BEEF-vdW on rev-vdW-DF2 geometries gives an ordered monolayer of the sulfonic acid C18H38O3S (R-SO3H → RSO3* + ½ H2, R = octadecyl) on bare Ta(110) surface (5.21 molecules per square nanometre, with 2 in the computational cell) (remark: this kind of calculation missed its lab check; such changes were mostly too negative) a coating-induced work function change of -3.00 eV. r2SCAN-D4//ωB97X-D3(BJ) predicts that the gas-phase insertion SiH(N(CH3)2)3 + SiF2 → CH3N(CH3)Si(N(CH3)2)(SiHF2)N(CH3)CH3 has a 298 K reaction enthalpy of -138.6 kJ mol⁻¹.